{"formula": "LaZnGa4", "sg": "P6/mmm, hexagonal", "xc": "r2SCAN meta-GGA", "nearest neighbours (Ga–Ga) [Å]": 2.59, "nearest neighbours (Zn–Ga) [Å]": 2.93, "nearest neighbours (La–Ga) [Å]": 3.28}
{"formula": "Fr2NpI6", "sg": "Fm-3m, cubic", "xc": "r2SCAN+rVV10", "nearest neighbours (Np–I) [Å]": 2.99, "nearest neighbours (Fr–I) [Å]": 4.19}
{"formula": "YCu2In", "sg": "P63/mmc, hexagonal", "xc": "r2SCAN meta-GGA", "nearest neighbours (Cu–Cu) [Å]": 2.64, "nearest neighbours (Cu–In) [Å]": 2.72, "nearest neighbours (Y–Cu) [Å]": 2.89}
{"formula": "MgPd5Ag4", "sg": "P4/mmm, tetragonal", "xc": "r2SCAN meta-GGA", "nearest neighbours (Mg–Pd) [Å]": 2.69, "nearest neighbours (Pd–Ag) [Å]": 2.75}
{"formula": "RbMnRuCl6", "sg": "P312, trigonal", "xc": "r2SCAN+U+rVV10", "nearest neighbours (Ru–Cl) [Å]": 2.37, "nearest neighbours (Mn–Cl) [Å]": 2.53, "nearest neighbours (Rb–Cl) [Å]": 3.23}
{"formula": "Mo2CrB2", "sg": "P4/mbm, tetragonal", "xc": "r2SCAN meta-GGA", "nearest neighbours (B–B) [Å]": 1.87, "nearest neighbours (Mo–B) [Å]": 2.32, "nearest neighbours (Cr–B) [Å]": 2.35}
{"formula": "Sc3PdPt2", "sg": "P-3m1, trigonal", "xc": "r2SCAN meta-GGA", "nearest neighbours (Sc–Pt) [Å]": 2.81, "nearest neighbours (Sc–Pd) [Å]": 2.85}
{"formula": "C26H6F4N4S4", "sg": "P-1, triclinic", "xc": "r2SCAN+rVV10", "nearest neighbours (C–H) [Å]": 1.08, "nearest neighbours (C–N) [Å]": 1.16, "nearest neighbours (C–F) [Å]": 1.32, "nearest neighbours (C–C) [Å]": 1.36, "nearest neighbours (C–S) [Å]": 1.72}